| Compound | Space group | Case | measured | Functional | Remark | Ionisation energy [eV] |
|---|---|---|---|---|---|---|
| thortveitite-type magnesium pyroarsenate | - | (110)-oriented surface, 15.3 Å film | - | r²SCAN+rVV10 | - | 7.99 |
| Bi₂Sb₂TeSe₅ | - | 2D form | - | DFT (PBE) | - | 5.67 |
| gallium niobate (GaNbO₄) | C2/m, No. 12 | (100)-oriented surface, 6.0 Å film | - | DFT (PBEsol) | - | 7.58 |
| ordered GaTe₀.₅Se₀.₅ | P3m1, No. 156 | 2D form, 3 layers | - | PBE+D3 | doubtful | 5.41 |
| LiF | Fm-3m | (001) surface, 5.9 Å film | LiF (Fm-3m): ionisation energy 12 eV (photoemission threshold, Eg + Ea) | DFT (LDA) | - | 8.02 |
| ordered Hf₀.₅Ti₀.₅O₂ | C2/m, No. 12 | (100)-oriented surface, 12.2 Å film | - | r²SCAN+D3(BJ)-ATM | - | 5.96 |
| alpha-cristobalite silica | P4₁2₁2, No. 92 | (001)-oriented surface, 5.3 Å film | SiO2 (amorphous): ionisation energy 9.4 eV | PW91 | - | 8.11 |
| ordered Si₀.₅Ge₀.₅O₂ | P2₁, No. 4 | (100)-oriented surface, 4.3 Å film | - | HSE06@PBE | - | 9.66 |